| Formula | Space group | Case | Method | Remark | Result |
|---|---|---|---|---|---|
| monoclinic CuAg3Sb4S8 | Pm, #6 | - | GGA-PBEsol | - | volume per atom 21.9 Å³ per atom |
| monoclinic Na3Tl2Br5 | C2/m, #12 | (100) slab, 18.9 Å film | GGA-PBEsol | - | computed energy gap 3.16 eV |
| orthorhombic CaZnSe2 | Cmmm, #65 | - | r²SCAN | - | me* 0.23 m0 |
| Sn2S3Se | P-1 | sheet, 2 layers | r²SCAN+D3(BJ) | - | ionization energy 6.77 eV |
| orthorhombic Nb2CuSi2 | Immm, #71 | - | r²SCAN+SOC | - | average DOS within approximately ±0.2 eV of the Fermi level 0.426 states/eV per atom |
| rhombohedral Cd2Zn5Te7 | R3m, #160 | - | HSE | - | computed largest energy gap near the Fermi level 1.796 eV; computed gap between the highest occupied and lowest unoccupied levels 1.796 eV |
| orthorhombic ordered Sn0.375Ge0.625 | Pmm2, #25 | - | LDA | - | average DOS within approximately ±0.4 eV of the Fermi level 0.086 states/eV per atom |
| CdGeN2 | - | (010) film, about 14 Å thick (on the ordered crystal's own axes), with Hg for the outermost Cd | vdW-DF3-opt2 | - | ionization energy 6.12 eV |
| rhombohedral InGe6Te8 | R-3, #148 | 2D sheet, 1 layer | LDA | doubtful: it includes the strain energy of another functional's geometry | formation enthalpy 0.10 eV/atom |
| monoclinic La2PdNiCu | P21/m, #11 | - | r²SCAN | - | volume per atom 21.8 Å³ per atom |
| Hf4Se5Te3 | Pm | neutral Te interstitial, 24-atom cell, from the pure elements | r²SCAN+D3(BJ) | - | energy of formation 2.71 eV |
| triclinic BaMg3Ga2 | P-1, #2 | neutral vacancy on the magnesium sublattice (next to 3 Ga and 6 Mg), 36-atom cell | HSE | - | average DOS within approximately ±0.4 eV of the Fermi level 0.442 states/eV per atom |
| tetragonal LaFeCN | P4/nmm, #129 | - | PET-OMat-S (machine-learned potential) | - | bulk modulus B0 168 GPa |
| tetragonal Cs2InBr5 | P4/mmm, #123 | - | vdW-DF3-opt2 | - | Voigt–Reuss–Hill shear modulus 6.08 GPa; polycrystalline Young's modulus (Hill) 15.82 GPa; elastic stiffness constant C11 25.95 GPa; elastic stiffness constant C12 2.48 GPa; elastic stiffness constant C13 6.22 GPa; elastic stiffness constant C33 42.02 GPa |
| hexagonal CsLaTe2 | P63/mmc, #194 | neutral vacancy on the cesium sublattice, 32-atom cell, from the pure elements | r²SCAN | - | energy of formation 3.41 eV |
| tetragonal CaMg5La2 | I4/mmm, #139 | - | GGA-PBEsol | - | elastic stiffness constant C33 39.73 GPa; elastic stiffness constant C44 31.28 GPa; Voigt-Reuss-Hill Poisson ratio ν_VRH 0.282; polycrystalline longitudinal elastic wave velocity vl 4.053 km/s; transverse elastic wave velocity in the polycrystal 2.233 km/s; Debye temperature ΘD from the average sound velocity 244.8 K |
| tetragonal BaCuCrAs2 | I-4m2, #119 | (100) slab, 6.1 Å film | MVS | doubtful: the cells may differ in a second way, such as a distortion that only some of them made, so their differences needn't come from the stated change | spin polarization near EF 74.25 % |
| tetragonal Pd7AlGe2 | I4/mmm, #139 | (100) slab, 6.0 Å film | GGA-PBEsol | - | vacuum work function 4.78 eV |
| monoclinic Ta2Nb9 | C2/m, #12 | - | r²SCAN | - | cell parameter a 13.62 Å; lattice parameter b 4.672 Å; c-axis length 7.179 Å; density 10.05 g/cm^3; mean NN distance 2.836 Å; ∠(a, c) of the conventional cell 120.0 degrees |
| MnNiS4 | C2/m | sheet, 2 layers | rVV10 | - | magnetization M 0.45 Bohr magnetons per atom |
| Y5Sb3 | P63/mcm | Pb substituting for Sb, 1 in 12 | r²SCAN | - | substitution energy 0.98 eV |
| tetragonal Mg3Sc4Ru | P4/mmm, #123 | - | LDA | - | average DOS within approximately ±0.4 eV of the Fermi level 0.915 states/eV per atom |
| Mg3RhCu2 | - | (110) film, about 9 Å thick | GGA-PBEsol | - | cell parameter a 4.431 Å; lattice parameter b 9.117 Å; mean NN distance 2.617 Å; vertical distance between the top and bottom atoms 7.171 Å |
| YPd2Ga | - | thin film exposing the (100) face, about 7 Å thick, with Si for the outermost Ga | HSE | doubtful: the average over energy may be far from the value at the Fermi level itself, and can even change the other way | average DOS within approximately ±0.2 eV of the Fermi level 0.430 states/eV per atom |
| cubic Fe3Sn7 | Im-3m, #229 | neutral vacancy on the iron sublattice, 40-atom cell, Sn-rich | LDA | - | energy of formation 0.42 eV |
| rhombohedral NiCu3 | R-3m, #166 | (11-20) slab, 5.0 Å film | GGA-PBEsol | - | vacuum work function 4.55 eV |
| cubic PtGeTe | P213, #198 | neutral vacancy on the germanium sublattice, 24-atom cell, from the pure elements | SOGGA | doubtful: it includes the strain energy of another functional's geometry | energy of formation 2.83 eV |
| hexagonal BaMg6Ag3Au | P-6m2, #187 | - | PET-OMAD-S (machine-learned potential) | - | Debye temperature ΘD from the average sound velocity 234.8 K |
| monoclinic La4H8Br3Cl | Pm, #6 | - | r²SCAN+D3(BJ) | - | computed energy gap 2.66 eV |
| hexagonal YScPd | P-62m, #189 | - | r²SCAN | - | average DOS within approximately ±0.2 eV of the Fermi level 1.134 states/eV per atom |
| monoclinic Ba2CaMoO6 | C2/m, #12 | - | HSE12s+SOC | - | computed energy gap 3.74 eV |
| tetragonal AcZnAsO | P4/nmm, #129 | (101) slab, 7.6 Å film | HSE | - | computed energy gap 1.46 eV |